Simulation summary

Formula, Space group, System, Functional, Remark, Result
α-alumina, No. 167, Sc substituting for Al (ScAl), DFT-r2SCAN, this charge state isn't settled, "distance from the Sc atom to its nearest neighbour, O (charge +1) 1.97 Å; displacement of the Sc atom from the lattice site (charge +1) 0.13 Å"
ferroelectric orthorhombic zirconia, -, Sc substituting for Zr (ScZr), DD-RSH-CAM, -, "distance from the Sc atom to its nearest neighbour, O (charge +1) 2.01 Å; displacement of the Sc atom from the lattice site (charge +1) 0.29 Å; distance from the Sc atom to its nearest neighbour, O (charge -1) 2.07 Å; displacement of the Sc atom from the lattice site (charge -1) 0.03 Å"
t-hafnium oxide, -, Sc substituting for Hf (ScHf), DFT-HSE06, -, "distance from the Sc atom to its nearest neighbour, O (charge +1) 2.00 Å; displacement of the Sc atom from the lattice site (charge +1) 0.30 Å; distance from the Sc atom to its nearest neighbour, O (charge -1) 2.08 Å; displacement of the Sc atom from the lattice site (charge -1) 0.01 Å"
ceria (CeO2), No. 225, Sc substituting for Ce (ScCe), DFT-HSE06, this charge state isn't settled, "distance from the Sc atom to its nearest neighbour, O (charge +3) 2.07 Å; displacement of the Sc atom from the lattice site (charge +3) 0.44 Å"
sinoite (disilicon dinitride oxide), -, Sc substituting for Si (ScSi), DFT-r2SCAN, -, "distance from the Sc atom to its nearest neighbour, O (charge 0) 1.88 Å; displacement of the Sc atom from the lattice site (charge 0) 0.42 Å; distance from the Sc atom to its nearest neighbour, O (charge -1) 1.92 Å; displacement of the Sc atom from the lattice site (charge -1) 0.23 Å; distance from the Sc atom to its nearest neighbour, N (charge -3) 2.05 Å; displacement of the Sc atom from the lattice site (charge -3) 0.49 Å"
zirconium silicate (ZrSiO4), No. 141, Sc substituting for Zr (ScZr), DFT-HSE06, -, "distance from the Sc atom to its nearest neighbour, O (charge +1) 2.03 Å; displacement of the Sc atom from the lattice site (charge +1) 0.25 Å; distance from the Sc atom to its nearest neighbour, O (charge -1) 2.15 Å; displacement of the Sc atom from the lattice site (charge -1) 0.00 Å"